Calculated properties

We ran r²SCAN+D3(BJ) on an isolated sheet of monoclinic MoW3S7Se (Pm, #6) (1-layer slab) and found that its cleavage energy E_cl is 0.4 J/m2.

We ran DFT-LDA on an isolated sheet of monoclinic HgTeSe2 (C2/m, #12) (5 monolayers) and found that its cleavage energy E_cl is 0.5 J/m2.

We ran r²SCAN+D3(BJ) on an isolated sheet of trigonal SbSeCl (P3m1, #156) (4 monolayers) and found that its cleavage energy E_cl is 0.4 J/m2.

We ran r²SCAN+rVV10 on an isolated sheet of trigonal YHBrI (P-3m1, #164) (3 monolayers) and found that its cleavage energy E_cl is 0.2 J/m2.

We ran r²SCAN+D3(BJ) on an isolated sheet of monoclinic TaZr4S10 (C2/m, #12) (2 monolayers) and found that its cleavage energy E_cl is 0.4 J/m2.

When an isolated sheet of tetragonal BiYO2I2 (P4mm, #99) (2 monolayers) is calculated with r²SCAN+D3(BJ), the cleavage energy E_cl is 0.3 J/m2.

We ran MACE-MPA-0+D3(BJ) (machine-learned potential) on a sheet of RuInI6 (C2) (2 layers) and found that its cleavage energy E_cl is 0.3 J/m2.

When an isolated sheet of rhombohedral Al2B4N5P (R3, #146) (2 monolayers) is calculated with r²SCAN+D3(BJ), the cleavage energy E_cl is 0.5 J/m2.

We ran r²SCAN+D3(BJ) on an isolated sheet of monoclinic ZrHfS2Te2 (P2/m, #10) (3 monolayers) and found that its cleavage energy E_cl is 0.4 J/m2.

When an isolated sheet of monoclinic chlorothiodithiazyl chloride (P2_1, #4) (3 monolayers) is calculated with r²SCAN+D3(BJ), the cleavage energy E_cl is 0.3 J/m2.

We ran r²SCAN+D3(BJ) on an isolated sheet of monoclinic ReMoS3Te (Pm, #6) (3 monolayers) and found that its cleavage energy E_cl is 0.5 J/m2.

We ran DFT-LDA on an isolated sheet of tetragonal Ti3Se2 (I4/mmm, #139) (1-layer slab) and found that its cleavage energy E_cl is 0.3 J/m2.

We ran r²SCAN+rVV10 on a sheet of YFeF6 (C2/m) (1 layer) and found that its cleavage energy E_cl is 0.4 J/m2.

We ran vdW-DF-cx on a sheet of PbClI (P3m1) (3 layers) and found that its cleavage energy E_cl is 0.3 J/m2.

When an isolated sheet of monoclinic BiZnMg (C2/m, #12) (1-layer slab) is calculated with rVV10, the cleavage energy E_cl is 0.5 J/m2.

When a sheet of InGaSe3 (Cmc21) (1 layer) is calculated with PET-OMat-S+D3(BJ) (machine-learned potential), the cleavage energy E_cl is 0.3 J/m2.

When an isolated sheet of rhombohedral HgSnSe2 (R3m, #160) (3 monolayers) is calculated with r²SCAN+D3(BJ), the cleavage energy E_cl is 0.4 J/m2.

We ran r²SCAN+rVV10 on an isolated sheet of rhombohedral Ni2TeSe3 (R-3m, #166) (2 monolayers) and found that its cleavage energy E_cl is 0.5 J/m2.

We ran rVV10 on an isolated sheet of trigonal Zr3S5Te (P31m, #157) (3 monolayers) and found that its cleavage energy E_cl is 0.4 J/m2.

When an isolated sheet of tetragonal zirconium monotelluride (P4/nmm, #129) (1-layer slab) is calculated with r²SCAN+rVV10, the cleavage energy E_cl is 0.5 J/m2.

When an isolated sheet of monoclinic Ta2NiSe6 (C2/m, #12) (2 monolayers) is calculated with r²SCAN+D3(BJ), the cleavage energy E_cl is 0.4 J/m2.

When an isolated sheet of monoclinic W3S4Te2 (Cm, #8) (2 monolayers) is calculated with SevenNet-0+D3(BJ) (machine-learned potential), the cleavage energy E_cl is 0.6 J/m2.

When an isolated sheet of rhombohedral magnesium diiodide (R-3m, #166) (2 monolayers) is calculated with r²SCAN+D3(BJ), the cleavage energy E_cl is 0.2 J/m2.

We ran rVV10 on a sheet of Hf2ZrSn2S10 (Cm) (1 layer) and found that its cleavage energy E_cl is 0.3 J/m2.